First-principles data

E-type Gd2Si2O7 (space group Pnma) | r²SCAN, with HSE06's ε∞ | highest vibration at Γ, with the longitudinal shift 1070 cm⁻¹ | width of negative permittivity between 770 and 1250 cm⁻¹ 55.5 cm⁻¹
RuTa2 (space group I4/mmm), (116) surface plane | r2SCAN | work function 4.01 eV
CrP2Se6 (space group R3) | r2SCAN | density 4.19 g/cm³ | energy above competing phases 24 meV/atom | cohesive energy 3.11 eV/atom | states at Fermi level 0.38 per eV per atom
Ga2ZnTeS3 (space group P2/m) | AMSET (on HSE06's bands) | mobility of electrons in the photodiode 26.4 cm²/(V s) | mobility of holes in the photodiode 50.0 cm²/(V s)
ZnSc2S4 (space group Fd-3m), (100) surface | r2SCAN | ionization potential 6.17 eV
MgK6O4 (space group P6_3mc) | HSE06 | theoretical least direct gap 3.22 eV
HfZr2N3 (space group P-3m1) | r2SCAN | net magnetic moment 0.00 μB per atom
Cr2MnO8 (space group Pnnm), temperature: 300 | Boltzmann equation in r²SCAN+U (remark: without scattering by spins) | mean lattice thermal conductivity in r2SCAN+U at 300 K 5.98 W/(m K) | lattice thermal conductivity in its worst direction at 300 K by the Boltzmann equation in r2SCAN+U 3.40 W/(m K) | ratio of the best direction's lattice thermal conductivity to the worst's at 300 K by the Boltzmann equation in r2SCAN+U 2.56